Q: What does DFT-HSE06 give for O(i)–Ga(In) in bixbyite In2O3 (in its lowest form at each charge) (remark: the supercell may bias an open shell's anisotropy; not checked against measurements)?
A: The (+1/0) charge transition level above the VBM at -1.5% hydrostatic volume change is 1.081 eV, the (+1/0) charge transition level above the VBM at +1.5% hydrostatic volume change is 1.139 eV, the ε(+1/0) − E_VBM at -2% (001) biaxial strain, lowest-energy orientation is 1.060 eV, the ε(+1/0) − E_VBM at +2% (001) biaxial strain, lowest-energy orientation is 1.131 eV, the thermodynamic transition level (+1/0) relative to the valence band maximum, uniaxial stress along [110] giving -1% strain, energetically preferred orientation is 1.110 eV and the thermodynamic transition level (+1/0) relative to the valence band maximum, uniaxial stress along [110] giving +1% strain, energetically preferred orientation is 1.128 eV.

Task: estimate the DFT-HSE06 result for P(In)–P(In) in zinc blende InP [F-43m] (in its lowest form at each charge).
Answer: (+2/0) charge transition level above the VBM at -1.5% hydrostatic volume change 1.139 eV, (+2/0) charge transition level above the VBM at +1.5% hydrostatic volume change 1.123 eV, ε(+2/0) − E_VBM at -2% (001) biaxial strain, lowest-energy orientation 1.050 eV, ε(+2/0) − E_VBM at +2% (001) biaxial strain, lowest-energy orientation 1.017 eV, thermodynamic transition level (+2/0) relative to the valence band maximum, uniaxial stress along [110] giving -1% strain, energetically preferred orientation 1.066 eV and thermodynamic transition level (+2/0) relative to the valence band maximum, uniaxial stress along [110] giving +1% strain, energetically preferred orientation 1.125 eV

Q: What does DFT-HSE06 give for Zr(Al)–Zn(Al) in α-Al2O3 [R-3c] (in its lowest form at each charge) (remark: the supercell may bias an open shell's anisotropy; its two charges lie on unlike sites or axes; not checked against measurements)?
A: The (+1/0) charge transition level above the VBM at -1.5% hydrostatic volume change is 0.587 eV, the (+1/0) charge transition level above the VBM at +1.5% hydrostatic volume change is 0.594 eV, the defect level E(+1/0) − E_v, (001) biaxial strain of -2% is 0.582 eV, the defect level E(+1/0) − E_v, (001) biaxial strain of +2% is 0.429 eV, the thermodynamic transition level (+1/0) relative to the valence band maximum, uniaxial stress along [100] giving -1% strain, energetically preferred orientation is 0.593 eV and the thermodynamic transition level (+1/0) relative to the valence band maximum, uniaxial stress along [100] giving +1% strain, energetically preferred orientation is 0.575 eV.

Task: estimate the DFT-HSE06 result for La(Hf)–F(O) in HfO2 [Pca21] (in its lowest form at each charge) (remark: not checked against measurements).
Answer: (0/-2) charge transition level above the VBM at -1.5% hydrostatic volume change 5.558 eV, (0/-2) charge transition level above the VBM at +1.5% hydrostatic volume change 5.505 eV, defect level E(0/-2) − E_v, (001) biaxial strain of -2% 5.443 eV, defect level E(0/-2) − E_v, (001) biaxial strain of +2% 5.594 eV, Fermi level above E_V at which the stable charge state changes between 0 and -2, at -1% strain under uniaxial stress along [100] 5.511 eV and Fermi level above E_V at which the stable charge state changes between 0 and -2, at +1% strain under uniaxial stress along [100] 5.546 eV